PET-OMat-S (machine-learned potential) run on Sc3GaN4 (P4/mmm), on the lattice of Sc3InN4 finished: second-order elastic constant C44 = 141.5 GPa, Poisson's ratio from the Hill-averaged bulk and shear moduli = 0.198, polycrystalline longitudinal elastic wave velocity vl = 8.120 km s⁻¹, speed of sound (shear waves, polycrystal) = 4.981 km s⁻¹, elastic Debye temperature θD = 716.4 K
MACE-MPA-0 (machine-learned potential) run on Co7 Mo3 Ti3 (R3m) finished: second-order elastic constant C44 = 59.22 GPa
CHGNet 0.3.0 (machine-learned potential) run on In1 P1 (P6₃mc), on the lattice of InAs finished: second-order elastic constant C44 = 14.06 GPa, Poisson's ratio from the Hill-averaged bulk and shear moduli = 0.311, polycrystalline longitudinal elastic wave velocity vl = 3.485 km s⁻¹, speed of sound (shear waves, polycrystal) = 1.825 km s⁻¹, elastic Debye temperature θD = 196.1 K [observed: In1 P1 (zincblende, F-43m): Poisson's ratio 0.37 (single crystal, 300 K, stress and strain within (111) plane, derived from measured elastic constants, ultrasound velocity); unstrained In1 P1 (F-43m): longitudinal speed of sound 4.99 km/s, transverse speed of sound 3.1 km/s, Debye temperature 321 K]
PET-OMat-S (machine-learned potential) run on Cs4 F12 Hg1 Ni3 (R-3m) finished: second-order elastic constant C44 = 13.06 GPa, Poisson's ratio from the Hill-averaged bulk and shear moduli = 0.333, polycrystalline longitudinal elastic wave velocity vl = 3.501 km s⁻¹, speed of sound (shear waves, polycrystal) = 1.753 km s⁻¹, elastic Debye temperature θD = 224.0 K
DFT-PBEsol run on Ag3 Bi2 Ca3 P1 (P-6) (remark: doubtful) finished: second-order elastic constant C44 = 36.45 GPa, Poisson's ratio from the Hill-averaged bulk and shear moduli = 0.282, polycrystalline longitudinal elastic wave velocity vl = 3.772 km s⁻¹, speed of sound (shear waves, polycrystal) = 2.077 km s⁻¹, elastic Debye temperature θD = 241.6 K
PET-MAD-S 1.6 (machine-learned potential) run on InGaAl2Sb4 (P-4m2) finished: second-order elastic constant C44 = 32.41 GPa, Poisson's ratio from the Hill-averaged bulk and shear moduli = 0.280, theoretical Vickers hardness (Hv, empirical model) = 3.736 GPa, polycrystalline longitudinal elastic wave velocity vl = 4.062 km s⁻¹, speed of sound (shear waves, polycrystal) = 2.245 km s⁻¹, elastic Debye temperature θD = 237.9 K
PET-OMat-S+D3(BJ) (machine-learned potential) run on Li2CdSnS4 (I-42m) finished: second-order elastic constant C44 = 20.97 GPa, Poisson's ratio from the Hill-averaged bulk and shear moduli = 0.331, polycrystalline longitudinal elastic wave velocity vl = 4.282 km s⁻¹, speed of sound (shear waves, polycrystal) = 2.155 km s⁻¹, elastic Debye temperature θD = 256.6 K
PBE+D3 run on Al1 As3 In3 Sb1 (P3m1) finished: second-order elastic constant C44 = 20.84 GPa, Poisson's ratio from the Hill-averaged bulk and shear moduli = 0.294, theoretical Vickers hardness (Hv, empirical model) = 3.656 GPa, polycrystalline longitudinal elastic wave velocity vl = 4.040 km s⁻¹, speed of sound (shear waves, polycrystal) = 2.181 km s⁻¹, elastic Debye temperature θD = 235.2 K
DFT-PBEsol run on Ba2 F1 Sb1 (P4/mmm) finished: second-order elastic constant C44 = 19.30 GPa, Poisson's ratio from the Hill-averaged bulk and shear moduli = 0.237, polycrystalline longitudinal elastic wave velocity vl = 3.602 km s⁻¹, speed of sound (shear waves, polycrystal) = 2.115 km s⁻¹, elastic Debye temperature θD = 216.3 K
PET-MAD-S 1.6 (machine-learned potential) run on ordered Ta₀.₅Nb₀.₅C (P-6m2) finished: second-order elastic constant C44 = 28.87 GPa
PET-OMat-S (machine-learned potential) run on OsPt2Ni (P4/mmm) finished: second-order elastic constant C44 = 123.4 GPa, Poisson's ratio from the Hill-averaged bulk and shear moduli = 0.319, polycrystalline longitudinal elastic wave velocity vl = 4.646 km s⁻¹, speed of sound (shear waves, polycrystal) = 2.393 km s⁻¹, elastic Debye temperature θD = 329.6 K
MACE-MPA-0 (machine-learned potential) run on Bi2 Ga1 In1 O6 (P-6m2) finished: second-order elastic constant C44 = 69.71 GPa, Poisson's ratio from the Hill-averaged bulk and shear moduli = 0.350, polycrystalline longitudinal elastic wave velocity vl = 4.964 km s⁻¹, speed of sound (shear waves, polycrystal) = 2.384 km s⁻¹, elastic Debye temperature θD = 325.6 K